Simulation summary

| formula | space group | method | density ρ [g/cc] | formation energy ΔEcp relative to the most competing phases [meV per atom] | E_coh per atom [eV/atom] | electronic density of states at the Fermi level N(EF) [per eV per atom] |
|---|---|---|---|---|---|---|
| cubic intermetallic MgPdHg₂ | Fm3̄m, cubic | r2SCAN | 11.96 | 113 | 1.93 | 0.30 |